* KNH2 [P21/m]: the Bethe-Salpeter equation (on r²SCAN's bands) first bright exciton's total oscillator strength 1.40 per nm³, exciton singlet–triplet splitting 248.9 meV, lowest bright exciton oscillator strength for optimally polarised light 4.2 per nm³, Eb^BSE (lowest singlet exciton) 0.945 eV, energy separation from S1 to the first bright excitonic state 0.000 meV
* CsTlF3 [Fm-3m]: the Bethe-Salpeter equation (on r²SCAN's bands) first bright exciton's total oscillator strength 4.21 per nm³, exciton singlet–triplet splitting 435.2 meV, Eb^BSE (lowest singlet exciton) 0.962 eV, energy separation from S1 to the first bright excitonic state 85 meV
* SiB3N3H4 [Pmn21]: the Bethe-Salpeter equation (on r²SCAN's bands) first bright exciton's total oscillator strength 5.70 per nm³, exciton singlet–triplet splitting 104.2 meV, lowest bright exciton oscillator strength for optimally polarised light 17.1 per nm³, Eb^BSE (lowest singlet exciton) 0.965 eV, energy separation from S1 to the first bright excitonic state 0.000 meV, energy of the first non-dark singlet exciton relative to the lowest singlet 0.000 meV
* RbSb4F13 [I4/m]: the Bethe-Salpeter equation (on r²SCAN's bands) first bright exciton's total oscillator strength 7.81 per nm³, exciton singlet–triplet splitting 1386.2 meV, lowest bright exciton oscillator strength for optimally polarised light 11.7 per nm³, Eb^BSE (lowest singlet exciton) 1.625 eV, energy separation from S1 to the first bright excitonic state 42 meV
* Rb2Sn(OH)6 [R-3]: the Bethe-Salpeter equation (on r²SCAN's bands) first bright exciton's total oscillator strength 1.42 per nm³, exciton singlet–triplet splitting 341.5 meV, lowest bright exciton oscillator strength for optimally polarised light 4.3 per nm³, Eb^BSE (lowest singlet exciton) 0.893 eV, energy separation from S1 to the first bright excitonic state 155 meV, energy of the first non-dark singlet exciton relative to the lowest singlet 155 meV
* Cs2PtH6 [Fm-3m]: the Bethe-Salpeter equation (on r²SCAN's bands) first bright exciton's total oscillator strength 4.73 per nm³, exciton singlet–triplet splitting 688.5 meV, Eb^BSE (lowest singlet exciton) 1.289 eV, energy separation from S1 to the first bright excitonic state 407 meV
* CsRbHfO3 [Cmcm]: the Bethe-Salpeter equation (on r²SCAN's bands) first bright exciton's total oscillator strength 0.42 per nm³, exciton singlet–triplet splitting 52.1 meV, lowest bright exciton oscillator strength for optimally polarised light 1.3 per nm³, Eb^BSE (lowest singlet exciton) 0.605 eV, energy separation from S1 to the first bright excitonic state 378 meV, energy of the first non-dark singlet exciton relative to the lowest singlet 13 meV
* RbK2Tl2Cl5 [Immm]: the Bethe-Salpeter equation (on r²SCAN's bands) first bright exciton's total oscillator strength 1.24 per nm³, exciton singlet–triplet splitting 351.5 meV, lowest bright exciton oscillator strength for optimally polarised light 3.7 per nm³, Eb^BSE (lowest singlet exciton) 0.788 eV, energy separation from S1 to the first bright excitonic state 0.000 meV
* Ba3Ir2H12 [P-3m1]: the Bethe-Salpeter equation (on r²SCAN's bands) first bright exciton's total oscillator strength 0.12 per nm³, exciton singlet–triplet splitting 151.9 meV, lowest bright exciton oscillator strength for optimally polarised light 0.4 per nm³, Eb^BSE (lowest singlet exciton) 1.028 eV, energy separation from S1 to the first bright excitonic state 327 meV
* delta-LiAlO2: the Bethe-Salpeter equation (on r²SCAN's bands) first bright exciton's total oscillator strength 8.50 per nm³, lowest bright exciton oscillator strength for optimally polarised light 12.7 per nm³, Eb^BSE (lowest singlet exciton) 0.630 eV, energy separation from S1 to the first bright excitonic state 0.000 meV
* PdSBrCl [P-1]: the Bethe-Salpeter equation (on r²SCAN's bands) first bright exciton's total oscillator strength 0.22 per nm³, exciton singlet–triplet splitting 284.4 meV, lowest bright exciton oscillator strength for optimally polarised light 0.7 per nm³, Eb^BSE (lowest singlet exciton) 0.620 eV, energy separation from S1 to the first bright excitonic state 262 meV
* orthorhombic NaOH: the Bethe-Salpeter equation (on r²SCAN's bands) first bright exciton's total oscillator strength 1.97 per nm³, exciton singlet–triplet splitting 243.3 meV, lowest bright exciton oscillator strength for optimally polarised light 5.9 per nm³, Eb^BSE (lowest singlet exciton) 1.297 eV, energy separation from S1 to the first bright excitonic state 0.000 meV, energy of the first non-dark singlet exciton relative to the lowest singlet 0.000 meV
* ordered Cs0.5Rb0.5Cl [P4/mmm]: the Bethe-Salpeter equation (on r²SCAN's bands) first bright exciton's total oscillator strength 3.68 per nm³, exciton singlet–triplet splitting 145.9 meV, lowest bright exciton oscillator strength for optimally polarised light 5.5 per nm³, Eb^BSE (lowest singlet exciton) 0.943 eV, energy separation from S1 to the first bright excitonic state 0.000 meV, energy of the first non-dark singlet exciton relative to the lowest singlet 0.000 meV
* ZrBr2Cl2 [P2/c]: the Bethe-Salpeter equation (on r²SCAN's bands) first bright exciton's total oscillator strength 0.12 per nm³, exciton singlet–triplet splitting 237.3 meV, lowest bright exciton oscillator strength for optimally polarised light 0.4 per nm³, Eb^BSE (lowest singlet exciton) 1.662 eV, energy separation from S1 to the first bright excitonic state 525 meV
* cubic K2TeCl6 [Fm-3m]: the Bethe-Salpeter equation (on r²SCAN's bands) first bright exciton's total oscillator strength 1.66 per nm³, exciton singlet–triplet splitting 1033.6 meV, Eb^BSE (lowest singlet exciton) 0.733 eV, energy separation from S1 to the first bright excitonic state 0.000 meV
* KH2SI [Pmma]: the Bethe-Salpeter equation (on r²SCAN's bands) first bright exciton's total oscillator strength 5.64 per nm³, exciton singlet–triplet splitting 560.7 meV, Eb^BSE (lowest singlet exciton) 1.885 eV, energy separation from S1 to the first bright excitonic state 926 meV
* Sb3O4Cl [P2/c]: the Bethe-Salpeter equation (on r²SCAN's bands) first bright exciton's total oscillator strength 0.14 per nm³, exciton singlet–triplet splitting 259.6 meV, lowest bright exciton oscillator strength for optimally polarised light 0.4 per nm³, Eb^BSE (lowest singlet exciton) 0.384 eV, energy separation from S1 to the first bright excitonic state 0.000 meV
* Rb2Al2As2O7 [P-3m1]: the Bethe-Salpeter equation (on r²SCAN's bands) first bright exciton's total oscillator strength 3.83 per nm³, exciton singlet–triplet splitting 1063.2 meV, lowest bright exciton oscillator strength for optimally polarised light 5.7 per nm³, Eb^BSE (lowest singlet exciton) 1.454 eV, energy separation from S1 to the first bright excitonic state 0.000 meV, energy of the first non-dark singlet exciton relative to the lowest singlet 0.000 meV
* BaTi2O5 [Pnma]: the Bethe-Salpeter equation (on r²SCAN's bands) first bright exciton's total oscillator strength 0.10 per nm³, exciton singlet–triplet splitting 38.5 meV, lowest bright exciton oscillator strength for optimally polarised light 0.3 per nm³, Eb^BSE (lowest singlet exciton) 0.870 eV, energy separation from S1 to the first bright excitonic state 6 meV, energy of the first non-dark singlet exciton relative to the lowest singlet 6 meV
* ZrCl4 [P2/c]: the Bethe-Salpeter equation (on r²SCAN's bands) first bright exciton's total oscillator strength 0.12 per nm³, exciton singlet–triplet splitting 256.1 meV, Eb^BSE (lowest singlet exciton) 2.023 eV, energy separation from S1 to the first bright excitonic state 504 meV
* antifluorite Rb2S [Fm-3m]: the Bethe-Salpeter equation (on r²SCAN's bands) first bright exciton's total oscillator strength 2.70 per nm³, exciton singlet–triplet splitting 131.1 meV, lowest bright exciton oscillator strength for optimally polarised light 2.7 per nm³, Eb^BSE (lowest singlet exciton) 0.646 eV, energy separation from S1 to the first bright excitonic state 0.000 meV
* HgSeO2F [P21/c]: the Bethe-Salpeter equation (on r²SCAN's bands) first bright exciton's total oscillator strength 4.12 per nm³, exciton singlet–triplet splitting 555.0 meV, lowest bright exciton oscillator strength for optimally polarised light 12.4 per nm³, Eb^BSE (lowest singlet exciton) 0.777 eV, energy separation from S1 to the first bright excitonic state 0.000 meV
* Nb2O5 [C2]: the Bethe-Salpeter equation (on r²SCAN's bands) first bright exciton's total oscillator strength 0.52 per nm³, exciton singlet–triplet splitting 69.4 meV, lowest bright exciton oscillator strength for optimally polarised light 1.5 per nm³, Eb^BSE (lowest singlet exciton) 0.378 eV, energy separation from S1 to the first bright excitonic state 0.000 meV, energy of the first non-dark singlet exciton relative to the lowest singlet 0.000 meV
* Ta2O3(SeO4)2 [R-3m]: the Bethe-Salpeter equation (on r²SCAN's bands) first bright exciton's total oscillator strength 0.95 per nm³, exciton singlet–triplet splitting 98.6 meV, lowest bright exciton oscillator strength for optimally polarised light 1.4 per nm³, Eb^BSE (lowest singlet exciton) 0.876 eV, energy separation from S1 to the first bright excitonic state 67 meV, energy of the first non-dark singlet exciton relative to the lowest singlet 67 meV